Relaxed structures from a DFT study of these cases:
- C on O's site with added H near the interface of amorphous HfO2 on amorphous InGa3Zn2O8
- C on O's site near the interface of amorphous HfO2 on amorphous InGa3Zn2O8

They can include metastable forms and reference structures, such as a clean host or a free molecule. Learned potentials proposed many of the starting structures, and made any amorphous part.

A periodic cell (CGa30HHf40In10O159Zn20, charge +1), relaxed in r2SCAN:
261
Lattice="11 0 0 0 11 0 0 0 25.96" pbc="T T T"
O 6.312 8.354 0.01
Ga 0.858 4.824 0.208
O 0.624 1.304 0.36
Ga 1.82 9.322 0.552
O 4.507 5.721 0.722
O 4.288 10.97 0.656
O 0.612 7.956 0.761
O 10.259 5.801 0.943
O 3.469 8.445 0.911
Zn 4.761 1.873 0.995
In 9.714 2.427 1.089
O 7.68 9.943 1.343
Zn 7.268 0.842 1.736
O 1.833 5.481 1.69
O 7.19 5.865 1.7
Zn 7.093 7.96 1.809
In 9.774 9.822 1.845
O 1.015 10.329 1.917
Ga 1.393 1.278 2.115
O 6.212 2.607 2.144
Zn 5.731 4.565 2.097
Ga 4.511 9.762 2.099
O 3.149 2.011 2.17
Ga 0.505 6.755 2.268
O 9.079 7.78 2.317
O 0.574 3.016 2.368
O 9.329 0.857 2.473
Ga 8.898 5.578 2.533
In 3.462 6.76 2.471
O 8.871 3.699 2.551
Zn 2.648 3.826 2.695
O 5.237 8.066 2.858
O 5.769 0.048 3.003
O 1.697 7.845 3.155
O 4.253 4.901 3.367
O 3.332 10.16 3.456
Zn 7.547 2.839 3.643
O 10.59 5.771 3.555
Zn 4.047 1 3.705
Ga 1.497 9.653 3.728
Ga 0.189 4.053 3.886
O 1.181 0.75 4.041
O 10.316 9.645 3.992
O 8.167 6.053 4.27
In 10.098 0.807 4.505
In 9.081 7.94 4.482
Ga 6.759 10.651 4.487
O 1.922 4.254 4.552
Ga 5.469 7.871 4.71
O 7.122 8.882 4.674
O 8.036 0.984 4.936
O 3.482 6.899 4.874
O 10.257 2.969 5.042
O 6.604 3.555 5.106
Ga 3.487 5.046 5.157
O 3.704 1.953 5.276
Ga 7.236 5.181 5.556
O 1.652 9.336 5.59
O 5.91 6.425 5.719
O 5.911 0.249 6.003
In 1.92 1.218 6.01
Ga 2.787 8.037 6.128
Zn 5.086 2.876 6.196
O 4.603 8.706 6.326
O 9.781 7.893 6.434
O 10.841 0.328 6.535
Zn 0.036 9.325 6.665
Ga 7.51 1.119 6.782
Ga 10.472 3.406 6.814
O 4.085 4.513 6.824
Ga 4.773 10.384 7.128
O 1.072 2.624 7.32
O 8.007 5.173 7.254
O 10.598 5.151 7.304
O 3.063 0.018 7.399
Zn 5.714 7.263 7.401
O 6.366 2.326 7.599
O 9.13 2.309 7.587
Ga 9.166 6.611 7.602
O 2.058 7.469 7.718
O 8.367 10.771 7.809
Ga 9.999 0.631 8.221
O 7.462 7.656 8.205
Zn 0.979 5.903 8.294
O 5.823 10.397 8.625
In 7.74 3.614 8.714
Ga 4.258 4.701 8.739
O 0.4 9.876 8.655
O 4.576 6.694 8.84
Ga 7.483 9.416 8.844
Ga 2.227 10.354 8.904
Zn 1.843 2.675 8.993
O 3.826 2.904 9.136
Zn 5.546 1.561 9.2
O 10.242 6.932 9.192
Ga 2.901 7.419 9.448
O 6.05 4.666 9.489
O 2.44 5.499 9.608
O 3.498 9.203 9.579
O 2.006 0.795 9.981
Ga 10.735 8.712 9.989
O 9.98 1.04 10.074
O 8.963 9.363 10.14
O 7.231 2.098 10.183
In 6.329 6.639 10.172
O 9.016 4.121 10.397
O 6.444 8.807 10.475
Ga 9.618 5.86 10.642
O 1.367 7.893 10.579
Ga 4.913 9.912 10.661
O 4.888 0.732 10.77
O 1.303 3.176 10.773
Ga 8.343 0.863 10.991
O 8.191 6.841 11.138
Zn 0.577 0.436 11.166
In 3.4 2.082 11.168
Ga 1.999 4.867 11.433
O 0.066 5.338 11.627
Zn 7.414 3.425 11.738
Ga 7.964 8.761 11.675
O 3.706 4.081 11.755
O 5.017 6.721 11.812
O 0.09 9.638 11.841
In 10.409 3.084 11.882
O 7.64 10.632 12.181
O 4.545 9.445 12.397
O 8.497 1.944 12.535
Ga 1.154 8.086 12.465
Ga 4.96 5.091 12.609
O 2.12 6.378 12.793
O 2.97 1.097 12.941
O 0.151 1.3 12.881
H 7.284 5.59 12.958
C 6.786 4.633 13.139
Zn 5.668 8.07 13.136
O 1.376 3.789 13.328
O 10.6 7.442 13.36
O 7.59 8.189 13.372
Zn 10.345 10.425 13.436
Zn 3.411 10.295 13.575
O 9.767 4.113 13.656
Hf 0.231 5.525 13.768
Hf 7.417 0.76 14.027
O 2.129 8.671 14.026
Hf 1.708 2.046 14.099
O 4.212 5.241 14.378
Zn 8.999 7.58 14.535
O 6.983 4.336 14.586
Hf 3.141 6.937 14.664
O 8.858 10.618 14.717
O 5.65 1.825 14.769
O 4.939 7.862 14.936
O 0.302 10.53 15.114
O 6.167 10.431 15.239
O 8.524 2.044 15.3
Hf 5.026 3.673 15.292
O 1.583 5.741 15.301
O 3.044 10.81 15.429
O 3.126 2.843 15.526
Hf 8.859 4.052 15.485
O 9.943 5.883 15.455
O 0.627 1.927 15.823
Hf 9.944 0.786 16.096
O 7.991 7.771 16.204
Hf 1.539 9.42 16.153
Hf 4.752 0.497 16.254
Hf 6.186 8.684 16.37
O 2.703 7.699 16.569
O 10.904 8.047 16.738
O 10.836 4.014 16.922
Hf 0.474 6.087 16.95
Hf 1.797 2.95 17.203
O 5.398 4.043 17.152
O 8.188 4.474 17.323
O 4.754 9.759 17.483
O 5.439 7.193 17.632
O 9.984 10.389 17.576
O 5.993 1.193 17.696
Hf 9.089 8.504 17.819
O 3.458 1.828 17.905
O 9.472 1.859 17.874
O 2.098 10.099 17.9
O 2.041 4.834 17.954
O 7.356 9.624 17.979
Hf 6.75 5.67 18.089
Hf 3.599 8.097 18.42
O 0.976 1.771 18.649
Hf 9.992 3.664 18.809
O 10.649 5.775 18.823
O 8.129 6.916 18.811
Hf 5.229 2.78 18.878
O 1.635 7.58 19.052
Hf 6.529 0.005 19.341
Hf 10.112 0.5 19.269
Hf 2.664 0.476 19.353
O 5.984 4.715 19.581
O 3.769 6.401 19.64
O 10.08 8.396 19.599
O 6.926 2.107 19.856
Hf 1.733 5.668 19.873
O 4.65 0.922 20.003
O 8.647 4.532 19.998
O 3.417 9.449 20.029
O 0.611 3.946 20.244
O 0.775 10.757 20.195
O 8.425 10.824 20.178
Hf 9.427 6.442 20.443
O 9.795 2.155 20.484
O 4.108 3.399 20.461
Hf 0.864 8.759 20.574
O 6.195 9.759 20.979
O 2.332 1.608 21.142
Hf 4.655 5.287 21.232
Hf 7.644 3.284 21.348
O 0.355 6.753 21.276
O 8.111 7.656 21.398
Hf 0.537 2.356 21.518
O 2.584 5.541 21.719
Hf 4.384 9.036 21.859
Hf 8.143 9.606 21.874
Hf 4.182 2 22.048
O 6.573 4.866 22.04
O 5.288 7.16 21.99
O 10.29 9.465 21.977
O 2.298 8.4 22.093
O 9.066 5.482 22.325
O 6.208 2.145 22.504
O 4.202 10.946 22.517
O 4.192 3.966 22.929
Hf 7.214 6.625 22.936
O 8.674 2.775 23.01
O 0.461 3.496 23.119
Hf 1.627 6.732 23.08
O 0.413 0.942 23.214
O 7.226 8.669 23.529
O 8.696 10.737 23.534
Hf 10.699 10.152 23.793
Hf 9.611 4.388 23.928
O 3.155 1.689 24.026
O 0.322 8.177 23.956
O 4.281 8.902 24.009
Hf 7.086 2.168 24.423
O 3.116 6.351 24.38
O 0.312 5.766 24.509
O 5.807 5.954 24.475
O 8.557 6.412 24.624
Hf 3.913 10.835 24.561
O 6.057 0.276 24.665
Hf 1.251 2.174 24.654
Hf 4.129 4.471 24.83
O 1.899 10.254 24.937
O 8.02 3.869 25.144
Hf 7.497 9.952 25.179
O 5.401 2.975 25.402
Hf 10.199 7.338 25.402
Hf 4.646 7.447 25.366
O 10.67 3.468 25.523
O 2.319 3.807 25.481
O 9.616 9.378 25.542
Zn 7.205 5.466 25.811
O 8.184 1.218 25.892

A periodic cell (CGa30HHf40In10O159Zn20, charge +1), relaxed in r2SCAN:
261
Lattice="11 0 0 0 11 0 0 0 25.96" pbc="T T T"
Ga 0.878 4.835 0.21
O 0.632 1.311 0.371
Ga 1.821 9.341 0.56
O 4.518 5.732 0.727
O 4.284 10.983 0.651
O 0.598 7.988 0.785
O 10.273 5.815 0.946
O 3.468 8.457 0.909
Zn 4.762 1.88 1.008
In 9.721 2.446 1.096
O 7.686 9.959 1.332
Zn 7.274 0.853 1.737
O 1.834 5.494 1.695
O 7.175 5.87 1.711
Zn 7.079 7.97 1.802
In 9.773 9.826 1.843
O 1.011 10.344 1.93
Ga 1.383 1.286 2.134
O 6.218 2.617 2.141
Zn 5.715 4.573 2.111
Ga 4.497 9.777 2.101
O 3.14 2.017 2.177
Ga 0.5 6.763 2.277
O 9.051 7.783 2.324
O 0.564 3.027 2.37
O 9.318 0.871 2.473
Ga 8.882 5.604 2.544
In 3.457 6.771 2.469
O 8.87 3.721 2.555
Zn 2.628 3.83 2.702
O 5.221 8.079 2.863
O 5.75 0.061 2.989
O 1.689 7.86 3.157
O 4.227 4.908 3.373
O 3.319 10.17 3.466
O 10.572 5.789 3.561
Zn 4.028 1.007 3.722
Zn 7.544 2.857 3.651
Ga 1.482 9.667 3.736
Ga 0.144 4.059 3.884
O 10.278 9.655 3.991
O 1.149 0.763 4.057
O 8.143 6.064 4.284
In 10.056 0.806 4.514
In 9.036 7.96 4.489
Ga 6.718 10.662 4.485
O 1.879 4.251 4.551
Ga 5.428 7.894 4.723
O 7.081 8.897 4.683
O 7.984 1 4.935
O 3.441 6.906 4.87
O 10.197 2.97 5.026
O 6.561 3.578 5.088
Ga 3.431 5.059 5.152
O 3.661 1.99 5.267
Ga 7.184 5.202 5.556
O 1.591 9.339 5.591
O 5.868 6.453 5.733
O 5.839 0.248 5.989
In 1.867 1.297 6.013
Ga 2.72 8.033 6.118
Zn 5.032 2.927 6.183
O 4.531 8.71 6.332
O 9.688 7.935 6.456
O 10.775 0.351 6.551
Zn 10.979 9.342 6.669
Ga 7.424 1.141 6.775
Ga 10.368 3.422 6.8
O 4.021 4.552 6.827
Ga 4.686 10.397 7.111
O 10.503 5.184 7.23
O 0.993 2.69 7.303
O 7.924 5.186 7.263
O 2.984 0.062 7.394
Zn 5.597 7.237 7.431
O 6.269 2.338 7.583
O 9.033 2.324 7.578
Ga 9.082 6.624 7.597
O 1.958 7.466 7.692
O 8.262 10.776 7.798
Ga 9.889 0.635 8.219
Zn 0.884 5.884 8.243
O 7.352 7.655 8.242
O 5.709 10.404 8.629
In 7.637 3.631 8.723
Ga 4.137 4.709 8.747
O 0.309 9.888 8.66
O 4.464 6.721 8.9
Ga 7.394 9.431 8.854
Ga 2.123 10.404 8.892
Zn 1.679 2.729 9.019
O 3.696 2.9 9.117
Zn 5.379 1.551 9.156
O 10.15 6.931 9.183
O 5.939 4.697 9.439
Ga 2.766 7.43 9.429
O 2.296 5.497 9.578
O 3.364 9.221 9.555
O 1.856 0.831 9.977
Ga 10.654 8.71 9.983
O 9.836 1.065 10.061
O 7.057 2.092 10.124
O 8.894 9.356 10.13
In 6.291 6.652 10.179
O 8.88 4.195 10.376
O 6.365 8.851 10.498
Ga 9.506 5.908 10.647
O 1.254 7.866 10.593
Ga 4.793 9.903 10.63
O 1.028 3.209 10.75
O 4.758 0.725 10.78
Ga 8.228 0.998 11.004
Zn 0.411 0.503 11.172
In 3.25 2.06 11.161
O 8.118 6.902 11.223
Ga 1.788 4.859 11.409
Zn 6.724 3.283 11.742
O 3.455 4.062 11.681
O 10.893 5.381 11.724
Ga 7.895 8.844 11.69
In 10.137 3.212 11.932
O 5.136 6.532 11.909
O 0.053 9.649 11.87
O 7.692 10.731 12.204
O 4.38 9.332 12.335
Ga 4.996 4.77 12.383
O 8.16 2.184 12.532
Ga 1.056 8.068 12.492
O 10.877 1.373 12.848
O 2.033 6.374 12.793
O 2.73 1.037 12.911
H 7.486 5.017 13.075
Zn 5.596 8.028 13.099
O 1.242 3.794 13.311
O 7.462 8.397 13.401
O 10.524 7.456 13.485
Zn 3.352 10.292 13.531
Zn 10.304 10.332 13.476
O 9.686 4.155 13.849
Hf 0.204 5.573 13.883
Hf 1.463 2.035 14.043
Hf 7.409 0.796 14.076
C 7.668 5.38 14.112
O 2.087 8.616 14.058
O 4.325 5.175 14.188
Zn 8.628 7.15 14.339
Hf 3.178 6.861 14.575
O 8.877 10.6 14.728
O 5.636 1.834 14.785
O 4.934 7.831 14.937
O 7.007 4.744 14.992
O 0.467 10.758 15.081
O 8.483 2.028 15.333
Hf 4.932 3.634 15.263
O 1.713 5.655 15.331
O 6.207 10.439 15.258
O 3.158 10.702 15.423
O 3.023 2.823 15.457
O 0.274 2.259 15.71
O 10.207 5.771 15.713
Hf 9.477 3.8 15.877
Hf 9.921 0.726 16.081
Hf 1.586 9.408 16.096
O 7.998 7.656 16.21
Hf 4.792 0.459 16.294
Hf 6.245 8.645 16.328
O 2.706 7.621 16.555
O 0.01 8.089 16.735
O 5.406 4.007 17.11
Hf 0.76 6.21 17.066
Hf 1.881 2.974 17.208
O 0.088 4.056 17.198
O 8.407 4.35 17.468
O 4.853 9.742 17.535
O 10.026 10.352 17.545
O 5.49 7.166 17.601
O 6.102 1.178 17.679
O 3.566 1.792 17.834
O 9.573 1.898 17.843
Hf 9.139 8.423 17.767
Hf 6.853 5.62 17.939
O 7.44 9.571 17.939
O 2.203 10.018 17.864
O 2.284 4.781 18.034
Hf 3.667 8.073 18.389
O 1.092 1.647 18.522
Hf 5.314 2.767 18.844
O 8.216 6.83 18.78
O 10.773 5.763 18.905
Hf 10.077 3.664 18.961
O 1.686 7.5 18.989
Hf 10.193 0.468 19.221
Hf 2.739 0.433 19.308
Hf 6.588 10.965 19.296
O 6.111 4.723 19.496
O 10.146 8.38 19.568
O 3.851 6.434 19.675
O 6.99 2.084 19.848
Hf 1.821 5.616 19.923
O 4.707 0.902 19.961
O 3.425 9.41 20.024
O 8.489 10.807 20.128
O 8.785 4.526 20.176
O 0.839 10.729 20.163
O 0.758 3.868 20.271
O 4.222 3.404 20.448
O 9.919 2.092 20.471
Hf 9.488 6.477 20.47
Hf 0.944 8.733 20.536
O 6.236 9.763 20.959
O 2.399 1.584 21.097
Hf 4.741 5.307 21.212
Hf 7.627 3.271 21.35
O 0.435 6.754 21.287
O 8.12 7.68 21.363
Hf 0.608 2.286 21.563
O 2.67 5.551 21.752
Hf 8.191 9.621 21.846
Hf 4.427 9.034 21.855
Hf 4.223 1.998 22.035
O 6.635 4.89 22.029
O 5.336 7.171 22.006
O 10.344 9.457 21.955
O 2.336 8.41 22.097
O 9.145 5.624 22.419
O 6.239 2.133 22.514
O 4.247 10.947 22.509
O 4.249 3.96 22.921
O 8.711 2.804 22.978
Hf 7.266 6.663 22.957
O 0.497 3.48 23.13
Hf 1.664 6.749 23.091
O 0.471 0.927 23.224
O 7.263 8.695 23.51
O 8.739 10.745 23.513
Hf 10.733 10.14 23.783
Hf 9.653 4.39 23.92
O 3.179 1.692 24.009
O 0.358 8.179 23.965
O 4.303 8.904 24.006
Hf 7.104 2.183 24.434
O 3.139 6.352 24.396
O 0.34 5.772 24.515
O 5.825 5.958 24.475
Hf 3.937 10.837 24.555
O 6.08 0.286 24.671
Hf 1.283 2.178 24.681
O 8.54 6.471 24.692
Hf 4.16 4.478 24.816
O 1.916 10.265 24.941
O 8.048 3.888 25.123
Hf 7.525 9.964 25.168
O 5.425 2.981 25.408
Hf 10.217 7.341 25.407
Hf 4.663 7.451 25.374
O 10.693 3.479 25.532
O 2.348 3.811 25.487
O 9.636 9.39 25.533
Zn 7.217 5.466 25.824
O 8.208 1.235 25.885
O 6.326 8.372 25.957

A periodic cell (CGa30HHf40In10O159Zn20, charge +1), relaxed in r2SCAN:
261
Lattice="11 0 0 0 11 0 0 0 25.96" pbc="T T T"
O 6.314 8.375 0.007
Ga 0.877 4.83 0.211
O 0.63 1.308 0.358
Ga 1.829 9.331 0.551
O 4.522 5.728 0.725
O 4.289 10.977 0.653
O 0.597 7.989 0.789
O 3.474 8.449 0.908
Zn 4.771 1.877 0.991
O 10.281 5.811 0.952
In 9.722 2.436 1.083
O 7.698 9.948 1.339
Zn 7.282 0.845 1.731
O 1.845 5.491 1.694
O 7.188 5.865 1.709
Zn 7.094 7.963 1.797
In 9.79 9.818 1.835
O 1.034 10.343 1.921
Ga 1.401 1.285 2.11
O 6.224 2.612 2.142
Zn 5.728 4.566 2.092
Ga 4.513 9.767 2.092
O 3.157 2.016 2.166
Ga 0.517 6.763 2.276
O 9.066 7.776 2.321
O 0.586 3.027 2.359
O 9.339 0.862 2.463
Ga 8.902 5.598 2.53
In 3.475 6.762 2.463
O 8.891 3.714 2.551
Zn 2.647 3.827 2.695
O 5.241 8.072 2.858
O 5.773 0.053 2.985
O 1.713 7.853 3.158
O 4.252 4.897 3.37
O 3.346 10.165 3.465
Zn 7.557 2.856 3.636
O 10.594 5.788 3.563
Zn 4.056 1.007 3.699
Ga 1.509 9.663 3.723
Ga 0.175 4.059 3.87
O 1.179 0.762 4.039
O 10.31 9.646 3.985
O 8.169 6.056 4.277
In 10.092 0.805 4.492
In 9.07 7.948 4.482
Ga 6.753 10.653 4.471
O 1.906 4.252 4.556
Ga 5.463 7.881 4.71
O 7.114 8.889 4.682
O 8.025 0.986 4.923
O 3.481 6.896 4.865
O 10.24 2.973 5.023
O 6.61 3.559 5.106
Ga 3.47 5.046 5.149
O 3.698 1.985 5.253
Ga 7.219 5.195 5.551
O 1.633 9.335 5.582
O 5.905 6.445 5.73
O 5.883 0.254 5.978
In 1.91 1.27 5.992
Ga 2.765 8.033 6.103
Zn 5.074 2.899 6.178
O 4.578 8.704 6.328
O 9.746 7.905 6.445
O 10.831 0.338 6.522
Zn 0.021 9.325 6.653
Ga 7.48 1.125 6.759
Ga 10.435 3.418 6.791
O 4.08 4.536 6.821
Ga 4.739 10.394 7.1
O 1.046 2.664 7.298
O 7.955 5.195 7.265
O 10.531 5.157 7.314
O 3.035 0.045 7.374
Zn 5.66 7.256 7.418
O 6.328 2.325 7.584
O 9.093 2.32 7.56
Ga 9.116 6.633 7.614
O 2.026 7.457 7.686
O 8.332 10.769 7.78
Ga 9.968 0.629 8.182
O 7.417 7.662 8.226
Zn 0.924 5.916 8.267
O 0.371 9.86 8.639
O 5.785 10.402 8.603
In 7.705 3.617 8.681
Ga 4.224 4.703 8.736
Ga 7.441 9.433 8.84
O 4.54 6.694 8.886
Ga 2.184 10.378 8.872
Zn 1.757 2.713 8.997
O 3.762 2.917 9.115
Zn 5.528 1.525 9.174
O 10.184 6.949 9.212
Ga 2.84 7.435 9.418
O 6.013 4.654 9.497
O 3.452 9.216 9.534
O 2.361 5.518 9.586
O 1.964 0.818 9.952
O 9.981 1.025 10.011
Ga 10.69 8.741 10.003
O 7.236 2.043 10.116
In 6.335 6.633 10.177
O 8.906 9.42 10.158
O 8.853 4.175 10.467
O 6.391 8.816 10.476
O 1.33 7.906 10.576
Ga 4.857 9.91 10.639
O 4.84 0.729 10.744
Ga 9.55 5.891 10.674
O 1.186 3.201 10.767
Ga 8.373 0.838 10.952
In 3.349 2.089 11.116
Zn 0.538 0.489 11.151
O 8.157 6.899 11.185
Ga 1.885 4.907 11.392
Zn 7.367 3.385 11.611
O 3.562 4.098 11.704
O 10.987 5.366 11.662
Ga 7.894 8.829 11.696
O 0.062 9.665 11.825
O 5.188 6.622 11.926
In 10.393 3.125 12.04
O 7.542 10.717 12.176
O 4.432 9.372 12.346
O 8.624 1.958 12.45
Ga 1.147 8.128 12.463
Ga 4.901 4.969 12.555
O 2.078 6.397 12.783
O 3.034 1.163 12.932
O 0.221 1.281 12.915
C 6.292 3.715 13.172
Zn 5.646 8.107 13.157
O 1.241 3.795 13.357
O 10.598 7.501 13.386
O 7.565 8.253 13.398
Zn 10.344 10.491 13.428
Zn 3.424 10.34 13.554
O 9.627 4.259 13.739
Hf 0.187 5.584 13.821
Hf 7.391 0.925 14.01
O 2.127 8.696 14.027
Hf 1.769 2.076 14.124
O 4.252 5.294 14.34
Zn 9.05 7.74 14.532
Hf 3.13 6.938 14.64
O 8.819 10.745 14.653
O 5.582 1.791 14.854
H 7.034 5.84 14.894
O 4.912 7.894 14.945
Hf 5.101 3.709 15.239
O 0.226 10.483 15.15
O 6.174 10.461 15.249
O 8.514 2.175 15.297
O 1.595 5.736 15.3
O 2.999 10.905 15.38
O 3.139 2.958 15.498
O 7.057 5.08 15.491
O 10.014 5.979 15.571
Hf 9.056 4.134 15.732
O 0.653 1.91 15.819
Hf 9.92 0.815 16.079
Hf 1.555 9.448 16.13
O 8.025 7.868 16.155
Hf 4.726 0.493 16.299
Hf 6.188 8.72 16.356
O 2.652 7.654 16.573
O 10.946 8.114 16.783
O 10.896 4.039 16.915
Hf 0.619 6.206 17.022
Hf 1.836 2.966 17.197
O 5.432 3.949 17.166
O 4.7 9.721 17.435
O 8.355 4.314 17.607
O 5.453 7.171 17.593
O 9.883 10.408 17.554
O 6.019 1.141 17.72
Hf 9.074 8.494 17.828
O 3.492 1.798 17.861
O 9.544 1.871 17.856
Hf 6.766 5.6 17.938
O 2.083 10.133 17.879
O 2.106 4.824 17.98
O 7.308 9.568 18.035
Hf 3.63 8.053 18.405
O 1.026 1.781 18.652
O 8.169 6.833 18.736
Hf 10.023 3.664 18.848
O 10.703 5.751 18.837
Hf 5.269 2.766 18.87
O 1.647 7.534 19.009
Hf 10.152 0.491 19.243
Hf 2.681 0.475 19.343
Hf 6.56 10.999 19.373
O 6.054 4.727 19.527
O 3.807 6.398 19.642
O 10.101 8.389 19.591
O 6.961 2.093 19.855
Hf 1.766 5.635 19.906
O 4.663 0.914 20.005
O 3.429 9.417 20.003
O 8.783 4.513 20.169
O 0.802 10.74 20.184
O 8.465 10.815 20.172
O 0.685 3.93 20.289
Hf 9.444 6.455 20.446
O 9.843 2.121 20.471
O 4.155 3.407 20.451
Hf 0.898 8.743 20.551
O 6.216 9.776 21.013
O 2.356 1.601 21.14
Hf 4.713 5.298 21.211
Hf 7.644 3.271 21.344
O 0.391 6.748 21.271
O 8.088 7.665 21.351
Hf 0.559 2.337 21.529
O 2.64 5.561 21.736
Hf 4.399 9.033 21.853
Hf 8.178 9.604 21.867
Hf 4.198 2 22.041
O 6.617 4.877 22.03
O 5.31 7.169 21.993
O 10.322 9.446 21.973
O 2.311 8.408 22.087
O 9.116 5.611 22.411
O 6.222 2.133 22.513
O 4.207 10.945 22.513
O 4.228 3.967 22.92
Hf 7.252 6.644 22.949
O 8.697 2.801 22.996
O 0.473 3.493 23.129
Hf 1.647 6.74 23.082
O 0.443 0.939 23.219
O 7.273 8.671 23.531
O 8.726 10.743 23.526
Hf 10.726 10.149 23.788
Hf 9.637 4.397 23.928
O 3.174 1.697 24.026
O 0.352 8.18 23.968
O 4.298 8.903 24.002
Hf 7.099 2.177 24.424
O 3.127 6.354 24.391
O 0.332 5.773 24.517
O 5.819 5.957 24.472
Hf 3.929 10.837 24.555
O 6.074 0.279 24.667
Hf 1.269 2.182 24.659
O 8.545 6.45 24.69
Hf 4.147 4.476 24.815
O 1.914 10.258 24.936
O 8.041 3.875 25.14
Hf 7.521 9.961 25.175
O 5.42 2.983 25.404
Hf 10.214 7.34 25.406
Hf 4.66 7.45 25.363
O 10.687 3.48 25.531
O 2.339 3.813 25.483
O 9.637 9.39 25.539
Zn 7.21 5.46 25.82
O 8.199 1.224 25.887
